Compound & Symmetry & Case & Theory & Theoretical band gap [eV] \\
\hline
In5P4Sb & I-4m2 & -3% biaxial strain in the (001) plane, other dimensions held & HSE12 & 1.2 \\
scheelite-type strontium tungstate & - & +0.75% uniaxial strain along [110] & DFT-HSE06 & 6.1 \\
CdMgTi4 & Cmmm & - & AM05 & 0.0 \\
Ag2CaPbBr6 & R3 & - & DFT-HSE06 & 3.7 \\